Computed values

Formula  Symmetry  Case  Method  Remark  Result
KGdS2  R-3m  (11-20) surface, 8.1 Å film  hybrid DFT (HSE06)  -  highest spin moment of any atom 6.878 Bohr magnetons
SrZrPI  R3m  -  hybrid DFT (HSE06)  -  calculated bandgap energy 0.0 eV
B2NP (100) surface  Pmn21  10.0 Å slab  hybrid DFT (HSE06)  -  calculated bandgap energy 2.1 eV
Y4PdAg2Ga  R-3m  indium-for-gallium substitution, substituted fraction x = 1/4  HSEsol  -  density of states within about 0.4 eV of the Fermi energy 0.509 states/eV per atom
TlFeS2 (100) surface  C2/m  15.1 Å slab  r2SCAN+rVV10  not the ground state; doubtful  work function 4.1 eV
Zr2TiSnO8  C222  -  rigid-ion Morse (force field)  -  Voigt–Reuss–Hill shear modulus 72.01 GPa; modulus of elasticity (Hill average) 191.6 GPa; ω_max(Γ) of the simulation cell 973.6 cm⁻¹; mixing energy relative to ZrTiO4 and ZrSnO4 in the I-4m2 structure 2.233 meV per atom; νH 0.331; polycrystalline longitudinal elastic wave velocity vl 7.579 km/s
4Hb-TaS2  -  chlorine-for-sulfur substitution (site 1 of 2), substituted fraction x = 1/24  r2SCAN+D3(BJ)  -  density of states within about 0.4 eV of the Fermi energy 0.535 states/eV per atom
CaPbHgO2Cl2  Cm  -  DFT (PBEsol)  -  atomic volume 20 Å³ per atom
NbRuCoAg  Pmmm  -  MS1  -  density of states within about 0.4 eV of the Fermi energy 0.521 states/eV per atom; spin polarisation in the vicinity of the Fermi level -1.56 %; highest spin moment of any atom 1.477 Bohr magnetons
Sc5ZrRh4  P4/mmm  -  DFT (r2SCAN)  -  atomic volume 18 Å³ per atom
Zr3V2C5  R-3m  titanium-for-zirconium substitution (site 2 of 2), substituted fraction x = 1/12  DFT (PBEsol)  doubtful: the cells may differ in a second way, such as a distortion that only some of them made, so their differences needn't come from the stated change  density of states within about 0.4 eV of the Fermi energy 0.329 states/eV per atom
ScCo6Ge4Si2  P6/mmm  -  DFT (PBEsol)  -  lowest zone-center optical phonon frequency (negative if imaginary) -120.8 cm⁻¹